When orthorhombic ScAl3N4 (Pmn2_1) is calculated with r2SCAN, the hydrostatic piezoelectric coefficient dh is 2.5 pC/N, the lowest eigenvalue of the piezoelectric strain tensor d_3jk (field along polar axis 3) is -4.8 pC/N, the maximum shear piezoelectric coefficient is 13.5 pC/N and the largest squared coupling factor of the thickness-shear mode is 13.8 %. We ran r2SCAN on orthorhombic Zn2ZrTiN4 (Pmc2_1) and found that its hydrostatic piezoelectric coefficient dh is 4.3 pC/N, its lowest eigenvalue of the piezoelectric strain tensor d_3jk (field along polar axis 3) is -8.2 pC/N, its maximum shear piezoelectric coefficient is 21.3 pC/N and its largest squared coupling factor of the thickness-shear mode is 11.3 %. When orthorhombic silicon(IV) oxide (SiO2) (Ama2) is calculated with r2SCAN, the hydrostatic piezoelectric coefficient dh is 0.3 pC/N, the lowest eigenvalue of the piezoelectric strain tensor d_3jk (field along polar axis 3) is -0.8 pC/N, the maximum shear piezoelectric coefficient is 5.0 pC/N and the largest squared coupling factor of the thickness-shear mode is 1.9 %. We ran r2SCAN on orthorhombic ScAlN2 (Pna2_1) and found that its hydrostatic piezoelectric coefficient dh is 14.2 pC/N, its lowest eigenvalue of the piezoelectric strain tensor d_3jk (field along polar axis 3) is -19.6 pC/N, its maximum shear piezoelectric coefficient is 51.9 pC/N, its largest squared coupling factor of the thickness-shear mode is 40.6 % and its clamped piezoelectric film sensing FoM is 18.5 GV/m. When ZnAl2TiN4 (Pc) is calculated with r2SCAN, the hydrostatic piezoelectric coefficient dh is 1.2 pC/N, the maximum shear piezoelectric coefficient is 7.0 pC/N and the largest squared coupling factor of the thickness-shear mode is 4.3 %. When BaO3 (Aea2) is calculated with r2SCAN, the hydrostatic piezoelectric coefficient dh is 7.0 pC/N, the lowest eigenvalue of the piezoelectric strain tensor d_3jk (field along polar axis 3) is -11.4 pC/N, the maximum shear piezoelectric coefficient is 20.1 pC/N and the largest squared coupling factor of the thickness-shear mode is 9.7 %. When orthorhombic Li2MgTiO4 (Pmn2_1) is calculated with r2SCAN, the hydrostatic piezoelectric coefficient dh is 8.9 pC/N, the lowest eigenvalue of the piezoelectric strain tensor d_3jk (field along polar axis 3) is -11.8 pC/N, the maximum shear piezoelectric coefficient is 33.5 pC/N and the largest squared coupling factor of the thickness-shear mode is 27.0 %. We ran r2SCAN on trigonal YAl7N8 (P3m1) and found that its hydrostatic piezoelectric coefficient dh is 1.0 pC/N, its lowest eigenvalue of the piezoelectric strain tensor d_3jk (field along polar axis 3) is -2.7 pC/N, its maximum shear piezoelectric coefficient is 8.6 pC/N, its largest squared coupling factor of the thickness-shear mode is 8.4 % and its clamped piezoelectric film sensing FoM is 11.6 GV/m. We ran r2SCAN on orthorhombic LiYMgWN4 (Pna2_1) and found that its hydrostatic piezoelectric coefficient dh is 64.6 pC/N, its lowest eigenvalue of the piezoelectric strain tensor d_3jk (field along polar axis 3) is -98.2 pC/N, its maximum shear piezoelectric coefficient is 233.1 pC/N and its largest squared coupling factor of the thickness-shear mode is 68.0 %. We ran PBEsol+U on NaFe3(SO4)2(OH)6 (C2) and found that its hydrostatic piezoelectric coefficient dh is 4.0 pC/N, its lowest eigenvalue of the piezoelectric strain tensor d_3jk (field along polar axis 3) is -0.3 pC/N and its largest squared coupling factor of the thickness-shear mode is 0.3 %. When layered perovskite strontium pyroniobate (Cmc2_1) is calculated with r2SCAN, the hydrostatic piezoelectric coefficient dh is 6.9 pC/N, the lowest eigenvalue of the piezoelectric strain tensor d_3jk (field along polar axis 3) is -11.4 pC/N, the maximum shear piezoelectric coefficient is 28.0 pC/N and the largest squared coupling factor of the thickness-shear mode is 7.9 %. When monoclinic metaboric acid (HBO2) (Cc) is calculated with r2SCAN, the hydrostatic piezoelectric coefficient dh is 13.0 pC/N, the maximum shear piezoelectric coefficient is 19.7 pC/N, the largest squared coupling factor of the thickness-shear mode is 24.6 % and the clamped piezoelectric film sensing FoM is 19.5 GV/m.